Computed values

## ScHf2Co4Si4 (scandium hafnium cobalt silicide) [C2/m, No. 12], point defect v(Hf)^{0}, 33-atom supercell
DFT-HSE06 results
average DOS within approximately ±0.4 eV of the Fermi level: 0.421 states/eV per atom

## Ca2Pd6Ge3 [P-62m], (10-10) surface, 18.9 Å film
SOGGA results
remark: doubtful: it includes the strain energy of another functional's geometry
surface formation energy: 1.09 J/m2

## intermetallic Sc5Bi [Cmmm, No. 65]
r2SCAN+SOC results
average DOS within approximately ±0.2 eV of the Fermi level: 1.526 states/eV per atom

## Co4AgAl5 [P4/mmm], (110) surface, 4.0 Å film
DFT (LDA) results
calculated band gap: 0.00 eV

## Sn3Si3C4Ge2 [Cm, No. 8], point defect Ge(Sn)^{0} (next to 4 C), 36-atom supercell
DFT-r2SCAN results
average DOS within approximately ±0.4 eV of the Fermi level: 0.138 states/eV per atom

## Cu2ZnAlSe4 (copper zinc aluminum selenide) [I-42m, No. 121], point defect Pb(Al), on 1 of 4 sublattice sites
DFT-PBEsol results
substitution energy E_sub: 1.62 eV

## Y6ZnSe5 (yttrium zinc selenide) [C2/m, No. 12]
PET-MAD-S 1.6 (machine-learned potential) results
lowest zone-center optical phonon frequency (negative if imaginary): 76.82 cm⁻¹

## Pb2SeTe [R3m]
SOGGA results
ΔHf: -0.36 eV atom⁻¹

## ordered Hf0.5Zr0.5O2 [I4_1md, No. 109], point defect Bi(Hf), on 1 of 4 sublattice sites
DFT-HSE06 results
calculated largest energy gap near the Fermi level: 3.343 eV
calculated electronic gap between occupied and empty levels: 1.067 eV
total magnetization of the cell: 1 μB
largest atomic spin magnetic moment: 0.170 μB

## intermetallic Ca2Ir2Al [Immm, No. 71]
DFT-PBEsol results
mean atomic volume: 20.0 Å³ per atom

## intermetallic Ti12Fe3Co [C2/m, No. 12]
MACE-MPA-0 (machine-learned potential) results
mean atomic volume: 14.8 Å³ per atom

## V3B2 [P4/mbm]
DFT-PBEsol results
ΔHf: -0.78 eV atom⁻¹
lab value: formation enthalpy -72.6 kcal/mol (298 K)